Computed values

1. BaAuF$_6$ (C2/m): HSE06 hybrid DFT calculated band gap 2.53 eV
2. Ca3ZnCoO6 (C2/c): r2SCAN+U largest atomic moment 2.29 μB, magnetisation 0.00 T, lead of parallel spins over the best other order -2 meV per magnetic atom
3. CsNa$_2$SbSe$_4$(1 0 1) surface (I$\bar{4}$2m): r2SCAN+rVV10 surface energy 0.33 J/m2
4. CaTe (P6$_3$/mmc): r2SCAN meta-GGA density 4.24 g/cm³, cohesive energy 4.06 eV/atom [expt.: CaTe (B1, Fm-3m): density = 4.33 g/cm³; CaTe (Fm-3m): cohesive energy = 662 kJ/mol (heats of formation)]
5. NaNiMn$_{12}$Fe$_3$W$_6$O$_{36}$ (P1): r2SCAN+U bulk modulus 142 GPa
6. TaCo$_3$B$_2$ (R$\bar{3}$m): r2SCAN meta-GGA bulk modulus 309 GPa
7. LaMgNiN$_3$ (Pmmn): r2SCAN meta-GGA density 5.36 g/cm³, energy above competing phases 292 meV/atom, cohesive energy 4.60 eV/atom, states at Fermi level 0.40 per eV per atom
8. ScIn$_3$O$_6$ (C2): r2SCAN meta-GGA density 6.29 g/cm³, energy above competing phases 12 meV/atom, cohesive energy 5.17 eV/atom